r²SCAN+rVV10 run on NpThK2Te4 (P2/m) finished: N(E_F) with SOC = 0.53 per eV per atom
r2SCAN run on ZnBaSbF (P4/nmm) finished: N(E_F) with SOC = 0.06 per eV per atom
r2SCAN run on Ga12Pt7Ba2 (P-6) finished: N(E_F) with SOC = 0.31 per eV per atom
r2SCAN run on Rh2Th (P6_3/mmc) finished: N(E_F) with SOC = 0.22 per eV per atom
r2SCAN run on PtPdBaAs2 (I4/mmm) finished: N(E_F) with SOC = 0.37 per eV per atom
r²SCAN+rVV10 run on Ce4N2Te2Se (C2/m) finished: N(E_F) with SOC = 0.85 per eV per atom
r2SCAN run on Hf4Fe3Al16 (P4/mmm) finished: N(E_F) with SOC = 0.29 per eV per atom, spin-orbit-corrected cohesive energy E_coh = 4.45 eV atom⁻¹
r2SCAN run on MgBiSrBaO6 (F-43m) finished: N(E_F) with SOC = 0.50 per eV per atom
r²SCAN+rVV10 run on NbHfS4 (C2/m) finished: N(E_F) with SOC = 0.39 per eV per atom, spin-orbit-corrected cohesive energy E_coh = 5.66 eV atom⁻¹
r2SCAN run on PdCoHf4 (P4/mcc) finished: N(E_F) with SOC = 0.93 per eV per atom
r2SCAN run on Ga4Ir2RhLa (R-3m) finished: N(E_F) with SOC = 0.37 per eV per atom
r2SCAN run on La2Ag3AuGa4 (P-4m2) finished: N(E_F) with SOC = 0.59 per eV per atom
r2SCAN run on Ga4Au3Cu7 (C2/m) finished: N(E_F) with SOC = 0.28 per eV per atom
r²SCAN+rVV10 run on SnLa2Se (I4_1/amd) finished: N(E_F) with SOC = 0.22 per eV per atom
r2SCAN run on Al2Ir2FeMnHf2 (P-4m2) finished: N(E_F) with SOC = 0.63 per eV per atom, spin-orbit-corrected cohesive energy E_coh = 5.69 eV atom⁻¹
r2SCAN run on PtPd8Fe2 (C2/m) finished: N(E_F) with SOC = 0.62 per eV per atom
r2SCAN run on Al3AuSc3Si2 (P-62m) finished: N(E_F) with SOC = 0.54 per eV per atom
r2SCAN run on MgMnRhPt (F-43m) finished: N(E_F) with SOC = 0.34 per eV per atom, spin-orbit-corrected cohesive energy E_coh = 4.48 eV atom⁻¹
r2SCAN run on Ir2Ba3O7 (I4/mmm) finished: N(E_F) with SOC = 0.45 per eV per atom
r2SCAN run on In3AuBa2 (Cm) finished: N(E_F) with SOC = 0.65 per eV per atom
r2SCAN run on Sn3PtBa3 (C2/m) finished: N(E_F) with SOC = 0.51 per eV per atom
r2SCAN run on PbAgLa (P6_3mc) finished: N(E_F) with SOC = 0.10 per eV per atom
r2SCAN run on MgLi2SbS4 (Imma) finished: N(E_F) with SOC = 0.25 per eV per atom
r2SCAN run on Pt3MnGe (P-1) finished: N(E_F) with SOC = 0.30 per eV per atom
r2SCAN run on Bi2Ga3In8 (C2/m) finished: N(E_F) with SOC = 0.44 per eV per atom
r2SCAN run on VNi6Pt2 (C2/m) finished: N(E_F) with SOC = 0.92 per eV per atom, spin-orbit-corrected cohesive energy E_coh = 4.89 eV atom⁻¹
r2SCAN run on SrRh3Sn2 (P6/mmm) finished: N(E_F) with SOC = 0.34 per eV per atom
r2SCAN run on ULiNaSe3 (C2/m) finished: N(E_F) with SOC = 0.15 per eV per atom
r2SCAN run on Zn6CuIr5 (Cmmm) finished: N(E_F) with SOC = 0.52 per eV per atom, spin-orbit-corrected cohesive energy E_coh = 3.90 eV atom⁻¹
r2SCAN run on RhHf (Immm) finished: N(E_F) with SOC = 0.43 per eV per atom, spin-orbit-corrected cohesive energy E_coh = 6.58 eV atom⁻¹
r2SCAN run on Zn2Au3Ag2 (Immm) finished: N(E_F) with SOC = 0.27 per eV per atom
r2SCAN run on Fe2PaB6 (Immm) finished: N(E_F) with SOC = 0.33 per eV per atom